First-principles data

- InCu3Ag (P-1, no. 2): PET-OMat-S (machine-learned potential) volume 15 Å3/atom
- Co6Fe3Y2Lu (R-3m, no. 166): r2SCAN magnetic moment 1.2 μ_B/atom
- Sn2Ge3C (Cm, no. 8), neutral carbon self-interstitial (C_i), 30-atom supercell, elemental reference states: PBEsol ΔEf 1.5 eV
- ZnNi5Pt6 (Immm, no. 71), (001)-oriented surface, 17.2-Å-thick slab: r2SCAN (remark: doubtful) specific surface energy 2.3 J m-2
- SnSi5C3Ge3 (Pmm2): r2SCAN a-axis length 3.554 angstrom, b lattice parameter 3.560 angstrom, c 15.39 angstrom
- AuPtMg2Ba (I4mm, no. 107): r2SCAN calculated E_gap 0.0 eV
- In5Ga3Te4Se4 (P3m1), As substituting for Se (site 2 of 4), 1 in 12: BLYP+D3(BJ) (remark: doubtful) net spin magnetic moment per cell 0.419 Bohr magnetons, highest spin moment of any atom 0.120 Bohr magnetons
- Cd3Mg3S4Te2 (P3m1, no. 156), antimony incorporated on the tellurium sublattice (Sb_Te) (next to 3 Cd and 1 Mg), 1-in-8 replacement: PBEsol+D3(BJ) (remark: doubtful: the moment doesn't fit the electron count, so bands are partly filled on this k-mesh) net spin magnetic moment per cell 0.594 Bohr magnetons, highest spin moment of any atom 0.249 Bohr magnetons
- Ba2P (Fd-3m), (001) surface, 9.8 Å film: PBEsol vacuum work function 2.3 eV
- Ga5N2P3 (Imm2, no. 44): r2SCAN volume 16 Å3/atom
- Mg2SiO4 (Fd-3m, no. 227), platinum incorporated on the magnesium sublattice (Pt_Mg), 1-in-16 replacement: r2SCAN net spin magnetic moment per cell 2 Bohr magnetons, highest spin moment of any atom 1.283 Bohr magnetons
- TiRbSe2, (001)-oriented film, approximately 8 Å thick, indexed in the unit cell of the ordered structure: BLYP E_vac − E_VBM 3.7 eV
- Ba2PtNi (R3m), neutral Ni vacancy, 28-atom cell, from the pure elements: r2SCAN ΔEf 0.1 eV
- Hf6GaBi2 (P-62m), (10-10) surface, 19.7 Å film: PBEsol specific surface energy 1.5 J m-2
- Ga3P2As (Pmn21, no. 31), neutral phosphorus self-interstitial (P_i), 24-atom supercell, elemental reference states: PBEsol ΔEf 3.1 eV
- Al2In3Sc3N8 (P3m1, no. 156), zinc incorporated on the aluminum sublattice (Zn_Al) (site 2 of 2), 1-in-4 replacement: HLE16 net spin magnetic moment per cell 1.001 Bohr magnetons, highest spin moment of any atom 0.258 Bohr magnetons
- AgGeSiP3 (Cm, no. 8): HSE06 (remark: doubtful: it includes the strain energy of another functional's geometry) E_form -0.1 eV per atom
- Nb4PbLi11O16 (P2, no. 3): SCAN highest spin moment of any atom 0.763 Bohr magnetons
- WMo3Se7Te (P3m1), Bi substituting for W, 1 in 4: r²SCAN+D3(BJ)-ATM (remark: doubtful: the moment doesn't fit the electron count, so bands are partly filled on this k-mesh) net spin magnetic moment per cell 0.778 Bohr magnetons, highest spin moment of any atom 0.166 Bohr magnetons
- AlPd3 (P4/mbm, no. 127), neutral vacant palladium site (Va_Pd) (13-fold site), supercell of 32 atoms: r2SCAN mean outward NN displacement Δr around the defect -0.046 angstrom, largest displacement of a host atom 0.122 angstrom
- IrCs3H6 (Fm-3m, no. 225): r2SCAN volume 19 Å3/atom
- FeCaPN (P4/nmm, no. 129), (100)-oriented surface, 3.6-Å-thick slab: vdW-DF-cx (remark: doubtful: it includes the strain energy of another functional's geometry) specific surface energy 2.0 J m-2
- Mn3Si (R-3m, no. 166): r2SCAN K0 153 GPa
- Sn4S3Se4Te (Pm, no. 6), neutral vacant sulfur site (Va_S) (site 3 of 3), supercell of 24 atoms: r²SCAN+D3(BJ) mean outward NN displacement Δr around the defect 0.050 angstrom, largest displacement of a host atom 0.566 angstrom